Calculated properties

With LAK on r2SCAN geometries, we obtain for an O atom (bonded to 1 In and 3 Zn; 2.79 Å from the defect) at an O vacancy holding one H (charge -1; as H on metal; the missing O was bonded to 2 In, 1 Ga and 1 Zn; nearest metals Ga at 1.8 Å, Zn at 1.9 Å, In at 2.3 Å, In at 3.5 Å and In at 3.6 Å) in amorphous InGaZnO4 (cooled at 270 K/ps) (remark: such values missed their lab check; a learned potential made the glass; metals trap two of the electrons, and in HSE06 such forms are almost never as stable as charge +1; includes a lasting rearrangement of the glass; the sign means little, as η is near 1) a quadrupole coupling C_Q of ¹⁷O of 2.65 MHz.
With r²SCAN, we obtain for an O atom (bonded to 1 In and 2 Ga; 3.80 Å from the defect) at interstitial H (charge -1; as a hydroxyl; nearest metals Ga at 2.3 Å, In at 2.7 Å, Ga at 2.9 Å, In at 2.9 Å and Ga at 2.9 Å) in non-crystalline In–Ga–Zn oxide with [In]:[Ga]:[Zn] = 2:2:1 (remark: such values missed their lab check; a learned potential made the glass; metals trap two of the electrons, and in HSE06 such forms are almost never as stable as charge +1) a quadrupole coupling C_Q of ¹⁷O of 5.20 MHz and a field-gradient asymmetry η of 0.18.